First-principles data

| Crystal | Space group | Case | Theory | Result |
|---|---|---|---|---|
| zinc-blende GaN | F4̄3m | -1% biaxial strain in the (110) plane | PET-MAD-S 1.6 (machine-learned potential) | energy relative to the unstrained cell 2.958 meV/atom; mean in-plane stress, positive in tension -4.240 GPa |
| tantalum arsenide (TaAs) | I4₁md | +0.5% uniaxial strain along [001] | PBEsol | energy relative to the unstrained cell 0.273 meV/atom; uniaxial stress, positive in tension 0.921 GPa |
| barium indium gallium oxide (Ba₆InGaO₁₀) | I4̄2m | +3% biaxial strain in the (001) plane | CHGNet 0.3.0 (machine-learned potential) | energy relative to the unstrained cell 7.183 meV/atom; mean in-plane stress, positive in tension 2.002 GPa |
| scandium indium gallium nitride (ScIn₃GaN₅) | R3m | -1.5% biaxial strain in the (0001) plane | r2SCAN | energy relative to the unstrained cell 6.134 meV/atom; mean in-plane stress, positive in tension -4.599 GPa |